crystal  symmetry  system  functional  surface energy [J/m2]
GaBe2Ti2  P4/mbm, No. 127  (221) facet  r²SCAN  2.44